Calculated properties

Calculations on the Zn(Ga)–V(In) complex in InGaZnO4 (IGZO) (P2/m) (compositionally ordered alloy) with r2SCAN (remark: the host may rearrange around Zn_Ga–v_In(-1); Zn_Ga–v_In can rearrange into a lower defect) yield a charge-state transition level (-3/-1) referenced to the VBM of 0.64 eV.